{"compound": "LaAg(SeO4)2", "space_group": "P-3m1", "method": "r²SCAN shifted to the HSE06 gap", "direct-transition absorption onset at α = 1 × 10⁴ cm⁻¹ [eV]": 5.46, "calculated absorption edge offset above Eg [eV]": 0.84, "direct-transition absorption onset at α = 10 × 10⁴ cm⁻¹ [eV]": 6.53, "direct absorption coefficient at 589 nm [per μm]": 0.00, "photovoltaic efficiency limit of a 0.5 μm film from direct optical transitions [%]": 0.0}
{"compound": "Sc2PtZn3", "space_group": "Fmmm", "method": "DFT-r2SCAN", "real relative permittivity (n² − k²) at 633 nm": -7.7, "imaginary part of the dielectric function at 633 nm": 15}
{"compound": "triclinic V5P6O24Te", "space_group": "P1", "method": "r²SCAN+U", "DOS at EF with SOC [per eV per atom]": 0.24}
{"compound": "orthorhombic LiSrAs", "space_group": "Pnma", "method": "DFT-HSE06", "calculated Eg^dir [eV]": 1.72, "calculated Eg (with SOC) [eV]": 1.66}
{"compound": "tetragonal Mg5Pt4Sn", "space_group": "P4/mmm", "method": "DFT-r2SCAN", "reflectance at a wavelength of 450 nm [%]": 65, "reflectance at a wavelength of 550 nm [%]": 72, "reflectance at a wavelength of 633 nm [%]": 73, "reflectance at a wavelength of 650 nm [%]": 73}
{"compound": "monoclinic NiCu8Zn3", "space_group": "Pm", "method": "DFT-r2SCAN", "remark": "metallic, and in good metals electrons carry most of the heat", "ratio of bulk modulus to shear modulus": 2.86, "longitudinal wave velocity [km/s]": 4.99, "shear sound velocity [km/s]": 2.43, "mean sound speed [km/s]": 2.73, "Debye characteristic temperature [K]": 357, "κph,min [W/mK]": 1.1}
{"compound": "triclinic KNa2MnCl6", "space_group": "P1", "method": "r²SCAN+U+rVV10", "electron density-of-states effective mass [m₀]": 7.8, "conduction band effective density of states Nc at 300 K [per cm³]": 5.5e+20, "separation between the lowest conduction band and the next one of the same spin [eV]": 4.62, "energy offset to the CBM of the other spin channel [eV]": 2.70, "effective mass of holes [m₀]": 15, "hole DOS mass mdh [m₀]": 10}
{"compound": "rhombohedral Tl3U3HfS8", "space_group": "R-3m", "method": "r²SCAN+rVV10", "shortest Hf–S distance [Å]": 2.58, "shortest U–S distance [Å]": 2.78, "shortest Tl–S distance [Å]": 3.18}
{"compound": "triclinic Ni8Pd2Cu", "space_group": "P-1", "method": "DFT-r2SCAN", "absolute value of eQV_zz/h at the copper nucleus [MHz]": 5.79, "highest Cu NQR frequency [MHz]": 2.92}
{"compound": "La5Sn2Si2", "space_group": "Cmce", "method": "DFT-r2SCAN", "magnetic moment per atom [Bohr magnetons per atom]": 0.12}
{"compound": "RbTl2IrBr6", "space_group": "Pmmn", "method": "r²SCAN+rVV10", "ΔHf [eV atom⁻¹]": -0.87}
{"compound": "orthorhombic SrMg7Zn5", "space_group": "Imm2", "method": "DFT-r2SCAN", "spectral width of the hyperbolic regime [eV]": 0.00, "mean ε2 over 800–2500 nm (interband only, no Drude term)": 63}